According to hybrid DFT (HSE06), Zn4Mn3Ti3O16 (zinc manganese titanium oxide) (#155) has a heat of formation of -2.17 eV/atom.
At the DFT (r2SCAN) level, Mg9In2O12 (P-3m1) shows a heat of formation of -2.68 eV/atom.
At the DFT (r2SCAN) level, Cs4B5C25 (Amm2) shows a heat of formation of -0.14 eV/atom.
At the r2SCAN+rVV10 level, Ga2GeTe2 (P-3m1) shows a heat of formation of -0.33 eV/atom.